DFT-HSE06 run on Ag3Cu4 in I4/mmm, Pt substituting for Ag (12-fold site), 1 in 15 finished: ΔE_sub = -0.19 eV
r2SCAN+D3(BJ)-ATM run on Ca6Sn2O in P-3m1, (10-10) surface, 11.9 Å film finished: ionization energy = 3.60 eV
DFT-r2SCAN run on Cu₃Sn in P6₃/mmc, Cu-site Hf (Hf(Cu)), 1/18 substitution finished: unit-cell edge length a = 5.587 Å, cell length c = 4.329 Å, average distance from the impurity site to the 12 nearest atoms = 2.801 Å, relative change in volume per atom = 4.059 %
DFT-r2SCAN run on YZrPSe in R3m finished: unit-cell edge length a = 3.829 Å, cell length c = 20.30 Å, crystal density = 5.606 g/cm^3, average nearest-neighbour interatomic distance = 2.689 Å, shortest interatomic distance d_min = 2.588 Å
DFT-PBEsol run on TiPd₂Zn₃ in P4mm, (110) surface, 9.0 Å thick finished: electron spin polarization in an energy window around EF = 4.90 %, max. atomic spin moment ms = 0.238 μB
DFT-HSE06 run on Sr₄Ag in I4/m, (001) surface, 6.0 Å thick (remark: doubtful) finished: density of states within about 0.2 eV of the Fermi energy = 0.905 states/eV per atom
DFT-PBEsol run on HfWRuC in P6̄m2, W-site Re (Re(W)), 1/8 substitution finished: ΔE_sub = 0.47 eV
rev-vdW-DF2 run on HfPtS₂Se₂ in P3̄m1, Se-site Sb (Sb(Se)), 1/8 substitution (remark: doubtful: the moment doesn't fit the electron count, so bands are partly filled on this k-mesh) finished: net spin magnetization integrated over the cell = 0.881 μB, max. atomic spin moment ms = 0.229 μB
MACE-MPA-0 (machine-learned potential) run on HfTiInN in P3̄m1, Ti-site Nb (Nb(Ti)), 1/8 substitution finished: ΔE_sub = 0.92 eV
DFT-PBEsol run on Al₃PAs₂ in P6₃mc, (101̄0) surface, 3.4 Å thick finished: ionization energy = 5.65 eV
r2SCAN+rVV10 run on Cu₂ZrS₃ in C2/m, (001) surface, 19.2 Å thick finished: surface energy σ = 0.62 J m-2
SOGGA11 run on InS in Pnnm, In-site Ca (Ca(In)), 1/16 substitution (remark: doubtful: it includes the strain energy of another functional's geometry) finished: ΔE_sub = -1.53 eV